Computed values

r2SCAN+rVV10 run on monoclinic C6H6CuIN2O (P21/c) finished: ΔE_hull = 316 meV per atom, cohesive energy per atom = 4.67 eV/atom, ρ = 2.70 g/cm³, E_form (SOC) = -0.061 eV/atom
r2SCAN run on TbTmSi2O7 (C2) finished: Si–O nearest-neighbor distance = 1.62 Å, Tm–O nearest-neighbor distance = 2.21 Å, Tb–O nearest-neighbor distance = 2.25 Å
r2SCAN+U run on monoclinic MgMnTi(PO4)3 (Cc) finished: net magnetic moment μ = 0.22 Bohr magnetons per atom
r2SCAN run on Ca2NpIr3 (R-3m), 193Ir Mössbauer spectrum finished: isomer shift (IS) at the Ir site relative to Ir metal = 1.30 mm/s
GW (G₀W₀@r2SCAN) run on rhombohedral WS2 finished: theoretical direct band gap = 2.32 eV, Z(VBM) = 0.77, Z factor at the conduction band edge = 0.78, theoretical band-gap energy (incl. SOC) = 1.44 eV, theoretical smallest same-k valence-to-conduction gap with SOC = 2.06 eV [measured: smallest direct gap = 2.06 eV (3R, 77 K, A exciton transition energy, exciton binding not added), optical gap = 2.07 eV (3R)]
r2SCAN+rVV10 run on monoclinic K2NaErCl6 (P21/c) finished: electron DOS mass mde = 11 m_e, effective density of states in the conduction band at 300 K = 8.8e+20 per cm³, energy difference between the first and second conduction bands = 0.00 eV, effective mass of a hole (m*h) = 18 m_e, density of states effective mass of holes = 20 m_e, effective density of states at the valence band edge at 300 K = 2.2e+21 per cm³
r2SCAN run on Eu(SCN)2 (C2/c) finished: enthalpy of formation = -0.54 eV/atom
r2SCAN+U+rVV10 run on monoclinic Rb2NaVI6 (C2/m) finished: μ_0M_s = 0.059 T
r2SCAN+rVV10 run on TcOF4 (P63/m) finished: magnitude of the O quadrupole coupling constant = 1.33 MHz, highest-frequency O NQR line = 0.383 MHz
r2SCAN run on tetragonal Sc4Ir3Pd (P4/mmm) finished: perceptual lightness L* = 77, a* value = 4, CIELAB b* (+ yellow, − blue) = 23, chroma in the CIE L*a*b* colour space = 23
r2SCAN+U run on Ba7Ca2Mn3Cr2O20 (C2/m) finished: n(O 2p) per atom summed over filled states = 5.1, occupied O 2p band center relative to the valence band maximum = -2.96 eV
r2SCAN run on LaPdZn11 (C2/m) finished: intraband plasma frequency = 4.79 eV, Fermi velocity vF (rms) = 6.45 ×10⁵ m/s, bulk resistivity × electron mean free path = 15.2 ×10⁻¹⁶ Ω m², minimum plasma frequency = 4.16 eV, largest intraband plasma frequency = 5.56 eV, best-axis ρλ = 12.6 ×10⁻¹⁶ Ω m²
r2SCAN run on monoclinic Rb2TiF8 (C2/m) finished: conduction-band effective mass along c = 26 m_e, electron m* (∥ b) = 35 m_e
r2SCAN run on tetragonal BaMg2N2 (I4/mmm) finished: electron mass m* in the basal (ab) plane = 0.47 m_e, conduction-band effective mass along c = 7.7 m_e
r2SCAN run on Zr2NiZn6 (P-3m1) finished: elastic constant C11 = 191 GPa, elastic constant C12 = 68.6 GPa, elastic constant C13 = 100 GPa, elastic constant C33 = 151 GPa, elastic constant C44 = 51.8 GPa, elastic constant C14 = 28.2 GPa
r2SCAN+rVV10 run on BaAg2AlTe4 (I-42m) finished: ρ = 5.92 g/cm³